With DFT (r2SCAN), we obtain for Al₂Zn₄Ca₃ (C2/m) a spectral width of the hyperbolic regime of 0.00 eV and an average interband ε₂ between 800 and 2500 nm of 37.